First-principles data

* lutetium copper oxide LuCuO3 (space group Pnma): r²SCAN+U, Reuss's bound at 300 K B_Reuss at 300 K at the r2SCAN+U level 136.6 GPa